Calculated properties

MgPbF₆ (R3̄)
functional: PBEsol
wavenumber of the lowest-lying optical phonon at the Brillouin zone centre (negative if imaginary): -193.9 1/cm
orientationally averaged electronic relative permittivity εr,∞: 3.210
static refractive index n(0) averaged over directions: 1.792

CaMg₂Ag₄ (I4/mmm)
functional: PBEsol
wavenumber of the lowest-lying optical phonon at the Brillouin zone centre (negative if imaginary): 62.31 1/cm
ab-plane electron-phonon resistivity at 300 K: 7.718 uOhm cm
ρph(300 K) along c: 8.060 uOhm cm
electron-phonon interaction constant lambda: 0.241
average distance an electron travels between collisions at 300 K: 17.17 nm

Ca₂Sc₃GaTe₈ (Pm), in the Ca₂Al₃GaTe₈ lattice
functional: PBEsol
wavenumber of the lowest-lying optical phonon at the Brillouin zone centre (negative if imaginary): -41.30 1/cm

C15 NbCo₂, uniaxial strain ∥ [111]: +3%, transverse dimensions constant
functional: SevenNet-0 (machine-learned potential)
wavenumber of the lowest-lying optical phonon at the Brillouin zone centre (negative if imaginary): 29.90 1/cm